r²SCAN+rVV10 run on pseudomorphic Mo/V(100) (remark: this method missed its lab check on wetting; the slab's magnetism may be an artefact) finished: layer 1 addition energy per atom, relative to the equilibrium bulk metal (negative: wets) = 0.27 eV, energy cost per atom of growing monolayer 2 from strain-free bulk metal = 0.20 eV, energy cost per atom of growing monolayer 3 from strain-free bulk metal = 0.25 eV, γ(1 ML/substrate) − γ(bare substrate), with μ_metal = E_bulk = 0.49 J/m^2, E_b per atom at 1 ML vs. free atoms (positive = bound) = 5.72 eV, energy change per atom on swapping the first monolayer with the substrate's outermost layer = -0.34 eV
rev-vdW-DF2 run on pseudomorphic Pt on V(110) (remark: the same calculation in r2SCAN+rVV10 missed its lab check on wetting) finished: layer 1 addition energy per atom, relative to the equilibrium bulk metal (negative: wets) = -1.00 eV, energy cost per atom of growing monolayer 2 from strain-free bulk metal = 0.27 eV, energy cost per atom of growing monolayer 3 from strain-free bulk metal = 0.35 eV, γ(1 ML/substrate) − γ(bare substrate), with μ_metal = E_bulk = -2.56 J/m^2, energy change per atom on swapping the first monolayer with the substrate's outermost layer = 0.70 eV